DFT results

At the DFT-r2SCAN level, the hafnium copper phosphide Hf$_2$CuP (P2$_1$/m, #11) shows a d$_{NN}$(Cu–P) of 2.32 angstrom and a d$_{NN}$(Hf–P) of 2.67 angstrom.
According to DFT-r2SCAN, YRhPdAu intermetallic (Pmmm, #47) has a shear modulus of 61.3 GPa, an E of 161 GPa, a Poisson's coefficient ν of 0.32, a density of 11.8 g cm⁻³, a K of 147 GPa and a universal anisotropy index (5G_V/G$_R$ + K$_V$/K$_R$ − 6) of 0.43.